Calculated properties

clean (110)-oriented AlAs surface, reaction Mg (adatom) + Al (top layer) → Mg (top layer) + Al (adatom) (incorporation of an adatom), 1.36 nm² supercell by r2SCAN+rVV10 -> Bader charge on the Mg atom in the adatom position 1.26 e, Bader charge of Mg in the topmost layer 1.57 e
amorphous InGaZnO4 with a surface OH density of 6.9 nm⁻², band of the symmetric In-O stretch of OH bonded to In and Zr (mixed with the Zr-O stretch of OH bonded to In and Zr; antisymmetric Zn-O stretch of O bonded to two Zn and Zr; one mode per cell) at the reacting site after the step O-ZrCl3* + H2O → O-ZrCl2(OH)* + HCl (earlier: ZrCl4 binds at O-H and loses Cl as HCl), 1.2 nm² surface cell by r2SCAN+rVV10 (remark: such values missed their lab check in r2SCAN+rVV10; one small patch, and a learned potential made the glass; other bonds also changed, which the equation doesn't show; the product may have lower forms; less sure, as it couples to atoms that were held) -> harmonic wavenumber 446 cm⁻¹, harmonic frequency ω of the deuterated analog (D for H) 435 cm⁻¹
intermediate in the aqueous oxidation of the Si-Si bond of SiH(SiH3)2-SiH3 (a cluster model of silicon) by H2O2, 1 further explicit water, etchant at 1 mol/L, multistep oxidation; at this point: with the bond whole by B3LYP-D4/C-PCM -> distance between the central Si and the leaving Si 2.359 Å
wurtzite AlN [P63mc], Ti on Al's site next to interstitial H, charge +1, spin 1/2, about Cs symmetry, nucleus: Al with 4 N at 1.89 to 1.90 Å, 3.2 Å from the atom with the most spin, mean of 2 alike by hybrid DFT (HSE06) (remark: this charge is never the stable one) -> e²qQ/h of ²⁷Al 1.40 MHz, η_EFG 0.10, atomic spin population (Voronoi partitioning) 0.003 electrons, integrated p spin density inside the atomic PAW sphere 0.001 electrons
o-hafnium oxide [Pca2_1], La–N complex (La_Hf–N_O), charge state +2, 3-fold coordinated O site, C1 symmetry by PBEsol at r2SCAN's lattice -> mean separation of the defect's nitrogen atom from 2 neighbouring oxygen atoms 1.456 Å
(CH3)3CNH2* on PhEt-covered Ru(0001) (1.3 PhEt nm⁻²), 1.59 nm² cell, PhEt: ethylbenzene by optB88-vdW//rev-vdW-DF2 (remark: the same calculation in rev-vdW-DF2 missed its lab check on clean surfaces) -> adsorption energy ΔE_ads (exothermic negative) -1.29 eV
a-In–Ga–Zn–O with cation ratio In:Ga:Zn = 5:1:6, O atom (neighbours Ga at 1.85 Å (which has 4 O), Zn at 2.10 Å (4 O), Zn at 2.11 Å (4 O), In at 2.48 Å (6 O); 1.64 Å from the defect) at an O vacancy (charge +2; the missing O was bonded to 1 In, 1 Ga and 2 Zn; nearest metals Zn at 1.9 Å, Zn at 2.2 Å, Ga at 2.4 Å, In at 2.6 Å and Zn at 3.1 Å), broadened by 1 eV, energy scale aligned to the experimental peak of ZnO by r2SCAN with half a core hole (remark: such values missed their lab check; a learned potential made the glass) -> O K-edge onset energy (σ = 0.25 Mb) 531.73 eV, absorption-weighted mean photon energy ⟨E⟩ at the O K edge from 528 to 548 eV 538.37 eV, O K-edge NEXAFS peak position (1st of 3) 534.3 eV, photon energy of O K-edge absorption peak 2 of 3 536.4 eV, energy position of peak 3 of 3 in the O K-edge absorption spectrum 538.6 eV
gaseous AsHMe2, name: dimethylarsine by binary-encounter-Bethe (BEB) theory on G0W0 levels//ωB97X-D3(BJ) (remark: not checked against measurements) -> electron-impact TICS at 10 eV 0.184 Å², electron-impact TICS at 12 eV 0.714 Å², electron-impact TICS at 15 eV 2.04 Å², electron-impact TICS at 20 eV 4.77 Å², electron-impact TICS at 30 eV 8.41 Å², electron-impact TICS at 50 eV 10.9 Å²
H elimination from cyclo[C(CH3)CH2CH2CHCH]* giving MeCpH* + H* on Rh(100), MeCpH: 1-methylcyclopentadiene by rev-vdW-DF2 (remark: this method missed its lab check) -> activation energy from the adsorbed reactant 0.20 eV
hexagonal ZnS (zinc sulfide) [P6_3mc], mode I cleavage on (0001), wz, stepped separation surface, lateral cell 7.62 Å by 7.62 Å, 60° between the in-plane vectors by HSE06 on r2SCAN geometries (remark: not checked against measurements; may depend on the slab's thickness) -> Griffith work of fracture after relaxation (both fracture surfaces together, lowest-energy structure identified by r2SCAN) 1.392 J/m^2
K substituting for W in amorphous W36Si14N50, average over sites by DFT (r2SCAN) (remark: a learned potential made the glass) -> K Bader charge 0.69 e, VB(K) 13.8 Å3, atomic magnetic moment of K 0 Bohr magnetons, distance between K and the closest atom 2.41 Å
hexagonal WC (tungsten carbide) [P-6m2], freestanding 1.28-nm-thick (0001)-oriented thin film, ordered array of 6.8 oxygen adatoms per nm² on the upper face of 9 atomic layers ending in tungsten on both sides by DFT (r2SCAN) (remark: this method missed its lab check on elements' work functions) -> electron work function W, mean of the top and bottom sides 5.29 eV
baddeleyite (zirconia), Tc at the Zr position, charge +2, spin 1/2, about C1 symmetry, nucleus: O with 1 Tc at 1.97 Å and 3 Zr at 2.23 to 2.38 Å, 1.97 Å from the atom with the most spin by hybrid DFT (HSE06) -> ¹⁷O A-tensor eigenvalue of smallest magnitude 2.85 MHz, principal component of A(¹⁷O) with the second-largest magnitude 8.69 MHz, ¹⁷O HFC principal value Aii (greatest in magnitude) -14.2 MHz, core contribution to the ¹⁷O Fermi contact term 1.93 MHz
SiH4 adsorbate on RhSi(011) in the MnP structure type (axis setting b < a < c), Si-terminated and precovered with 8.8 Cl atoms per nm², supercell area of 1.58 nm² by r2SCAN+rVV10//rev-vdW-DF2 (remark: the same calculation in rev-vdW-DF2 missed its lab check on clean surfaces; it binds differently on the clean surface) -> adsorption energy difference from the bare surface (positive if weaker) 0.30 eV
a-Ga-Zn-O (cation ratio Ga:Zn = 1:2), O atom (of a hydroxyl; neighbours Zn at 1.93 Å (which has 4 O), Zn at 2.01 Å (4 O); H at 0.970 Å; 0.97 Å from the defect) at interstitial H (charge +1; as a hydroxyl; nearest metals Zn at 2.5 Å, Zn at 2.7 Å, Zn at 2.8 Å, Ga at 2.8 Å and Ga at 3.1 Å) by r2SCAN with half a core hole (remark: such values missed their lab check; a learned potential made the glass; includes a lasting rearrangement of the glass) -> change in oxygen K-edge X-ray absorption onset energy from that of the same atom without the defect 1.58 eV, O K-edge XAS centroid shift vs. the same atom in the defect-free structure 1.34 eV
a-Ga-Zn-O (cation ratio Ga:Zn = 1:5), Zn atom (bonded to 3 O; to 4 O without the defect; 2.53 Å from the defect) at an O vacancy with one H 2.3 Å away (charge -1; as H on metal; the missing O was bonded to 2 Ga and 1 Zn; the metals nearest to the vacant site are Ga at 1.6 Å, Ga at 1.8 Å, Zn at 2.5 Å, Zn at 2.9 Å and Zn at 3.3 Å) by HSE06 on r2SCAN geometries (remark: such values missed their lab check; a learned potential made the glass; metals trap two of the electrons, and in HSE06 such forms are almost never as stable as charge +1) -> ⁶⁷Zn C_Q 46.7 MHz
F at an interstitial site in amorphous In-Ga-Zn oxide (In:Ga:Zn = 3:1:2 at. ratio), site where it relaxes to a fluoride ion in the -1 charge state, d(F–In) = 2.27, 2.28, 2.44 Å, EF = EC, μ_F = ½E(F2) by DD-PBE0 (remark: a learned potential made the glass; not checked against measurements; one site in one model; includes a lasting rearrangement of the glass) -> defect formation energy E^f[X^q] for q = -1 -3.17 eV
a-Ga-Zn-O (cation ratio Ga:Zn = 5:1), Ga atom (bonded to 4 O; 3.85 Å from the defect) at interstitial H (charge -1; as H on metal; nearest metals Ga at 1.6 Å, Ga at 2.3 Å, Ga at 2.8 Å, Ga at 2.9 Å and Zn at 3.0 Å) by DFT (r2SCAN) (remark: such values missed their lab check; a learned potential made the glass; usually not the lowest form at this charge) -> ⁷¹Ga C_Q 25.7 MHz, quadrupolar asymmetry 0.67
three-step thermal ALD of Mo5Si3 with MoI4, SiH4 and H2 pulses, in that order, on Si-terminated Mo5Si3(110), doses: 10 Pa for 2 s then 100 Pa for 10 s then 100 Pa for 10 s, with 5 s purges by a mean-field microkinetic model on rev-vdW-DF2 (worse than guessing on published processes) (remark: this model missed its lab check; growth from the precursor alone may be false; some by-products' volatility is assumed; by-products leave only because the model's crowding weakens their binding; unlimited, CVD-like growth from an endless supply of gas, off the film's composition; the outcome rests on a by-product's vapour pressure, which is very unsure) -> net growth per cycle of molybdenum at a deposition temperature of 400 °C 0.28 atoms/nm², net growth per cycle of silicon at a deposition temperature of 400 °C 0.56 atoms/nm²
α-cristobalite SiO2(101) surface with 4.9 single silanol groups per nm², band of the C-C stretch of CH3 bonded to C (one mode per cell) at the reacting site after the step Hf-O-H* + ZnEt2 → Hf-O-ZnEt* + C2H6 (earlier: HfCl4 binds at O-H and loses Cl as HCl, then H2O replaces the grafted group's Cl with OH, releasing HCl (three times)), 1.6 nm² surface cell by DFT (PBEsol) (remark: another conformer than in r2SCAN+rVV10; the product may have lower forms) -> average length of the stretching bonds 1.528 Å
β-Si3N4(0001) with 6.0 NH2 and 6.0 NH per nm², band of the wag of NH2 bonded to Si (one mode per cell) at the reacting site before the step N-Hf(NH2)(NMe2)2* + NH3 → N-Hf(NH2)2(NMe2)* + HNMe2 (earlier: Hf(NMe2)4 binds at N-H and loses NMe2 as HNMe2, then NH3 replaces the grafted group's NMe2 with NH2, releasing HNMe2), 1.5 nm² cell by r2SCAN+rVV10 (remark: such values missed their lab check in r2SCAN+rVV10; less sure, as it couples to atoms that were held) -> harmonic wavenumber 716 cm⁻¹
europium-doped o-HfO2 (Pbcn), dopant content 6.25% of cation sites, compensating oxygen-vacancy content 1.56% of oxygen sites, fully relaxed, single Hf30Eu2O63 SQS by r2SCAN+rVV10 (remark: not checked against measurements) -> smallest pseudocubic lattice constant 4.972 Å, second-longest pseudocubic lattice parameter 5.198 Å, longest pseudocubic lattice constant 5.631 Å
K substituting for Ta in amorphous Ta50Si20N30, average over sites by PBEsol on r2SCAN geometries (remark: not checked against measurements; a learned potential made the glass; some hops differ from the host atom's; only 2 sites gave a value; sites were chosen for an easy hop of the host's atom) -> binding energy to a neighboring Ta vacancy (positive = attractive) 1.29 eV
2-atom Mg nanocluster on the CH3-capped Si(111) surface, one CH3 per top Si atom, not reacted with the substrate by HSE06+D3(BJ)//r2SCAN+rVV10 (remark: the same calculation in r2SCAN+rVV10 missed its lab check) -> energy change on going from the flat-lying to the heaped or upright form 0.20 eV
P on Si's site with added H near the interface of SiO2 on Si(001) (model 3), 3.4 Å into the Si from interface 1 by hybrid DFT (HSE06) (remark: one site in one model; not checked against measurements) -> energy released on binding a free H atom, with the defect in charge state +1 both before and after 1.10 eV, energy released on binding a free H atom, with the defect in charge state 0 both before and after 2.19 eV, binding energy relative to an isolated H atom with the Fermi level at the Si valence band maximum (positive = bound) 1.64 eV, hydrogen binding energy referenced to the free atom for a Fermi level in the middle of the silicon band gap (positive when bound) 1.68 eV, H detachment energy to a free atom (electron chemical potential at the Si conduction band bottom, positive if bound) 2.19 eV
aqueous Si–N cleavage of the Si(NHSiH3)2(NH2)-NHSiH3 cluster model of SiN_x with water as the reactant and H3PO4 as the promoter, associative attack at 1 molar etchant, with 3 more water molecules included explicitly by B3LYP-D4/C-PCM (remark: this method missed its lab check; another of the molecules may react from a side branch more easily; ωB97M-V's Si-N barriers are far below those from measured etch rates) -> Gibbs free energy increase at 25 °C between the two points that define the ωB97M-V barrier 45.4 kJ/mol
a-In–Ga–Zn–O with cation ratio In:Ga:Zn = 4:1:1, O atom (bonded to 3 In and 1 Ga; 2.46 Å from the defect) at an O vacancy with one H 3.7 Å away (charge -1; as H on metal; the missing O was bonded to 4 In; the metals nearest to the vacant site are Ga at 1.7 Å, In at 1.7 Å, In at 1.8 Å, In at 3.2 Å and Zn at 3.6 Å) by DFT (r2SCAN) (remark: such values missed their lab check; a learned potential made the glass; it may ionize in a larger cell; metals trap two of the electrons, and in HSE06 such forms are almost never as stable as charge +1) -> ¹⁷O quadrupolar coupling constant C_Q 4.49 MHz, quadrupolar asymmetry 0.57
a-In–Ga–Zn–O with cation ratio In:Ga:Zn = 1:4:1, O atom (bonded to 1 In and 2 Ga; 3.49 Å from the defect) (the higher in shift of 2 such) at interstitial H (charge -1; as a hydroxyl; nearest metals Ga at 2.3 Å, Ga at 2.5 Å, Ga at 2.5 Å, Ga at 2.9 Å and In at 3.3 Å) by DFT (r2SCAN) (remark: not checked against measurements; a learned potential made the glass; metals trap two of the electrons, and in HSE06 such forms are almost never as stable as charge +1; includes a lasting rearrangement of the glass; without the cell's charged background, about 0.2 eV higher per unit of positive charge; with the core hole its sign may differ) -> initial-state O 1s core-level binding energy shift relative to the O average in the defect-free film -0.13 eV, initial-state contribution to the O 1s binding energy shift, referenced to the same atom with no defect present 0.07 eV
exit-channel complex of the gas-phase Hf(CH3O)4 + GeH4 → HfH(CH3O)3 + GeH3OCH3 ligand exchange, total electron spin 0 by r2SCAN-D4//ωB97X-D3(BJ) (remark: not checked against measurements) -> H_rel (298 K, separated reactants as zero) 82.6 kJ/mol
a-In–Ga–Zn–O with cation ratio In:Ga:Zn = 2:1:1, In atom (bonded to 5 O; 3.96 Å from the defect) at an O vacancy holding one H (charge -1; as H on metal; the missing O was bonded to 1 In, 1 Ga and 1 Zn; nearest metals Ga at 1.5 Å, In at 1.9 Å, Zn at 2.4 Å, Ga at 3.4 Å and Ga at 3.6 Å) by DFT (r2SCAN) (remark: such values missed their lab check, which had only other elements; a learned potential made the glass; it may ionize in a larger cell; metals trap two of the electrons, and in HSE06 such forms are almost never as stable as charge +1) -> ¹¹⁵In nuclear quadrupole coupling constant (C_Q) 122 MHz, quadrupolar asymmetry 0.63
(V_O + H) near the interface of amorphous SiO2 with overlying monoclinic HfO2(001), d_int = 0.6 Å (in a-SiO2, from interface #1) by DFT (r2SCAN) (remark: one site in one model; not checked against measurements) -> passivation reaction energy (negative if exothermic) exchanging atoms with H2 molecules (Fermi level at mid-gap of monoclinic HfO2) 0.38 eV
sapphire (alumina), In at the Al position, total spin moment of 0 μB in the 0 charge state and 1 μB in the -1 charge state by DD-r2SCAN + one-dimensional multiphonon theory with HSE06 coupling (remark: one charge is never the lowest (negative U); from an extrapolated curve; near or past the s-wave limit, so it only shows fast capture; such values missed their lab check badly, and real capture can be far faster) -> direct multiphonon-emission cross section for conduction-band electron capture at 300 K, q = 0 2.7e-13 cm²